{"compound": "cassiterite (SnO2)", "system": "pair made of a nitrogen atom occupying an oxygen lattice site and a nitrogen atom occupying an oxygen lattice site (N(O)–N(O)), charge +1, spin 1/2, about C1 symmetry, nucleus: Sn with 5 O at 2.05 to 2.07 Å and 1 N at 2.23 Å, 3.24 Å from the atom with the most spin", "method": "hybrid DFT (HSE06)", "remark": "this charge is never the stable one; the isotropic part lacks core polarization", "a_iso(¹¹⁹Sn) [MHz]": -676, "anisotropic part (A∥ − a)/2 of the ¹¹⁹Sn hyperfine interaction [MHz]": -38.7}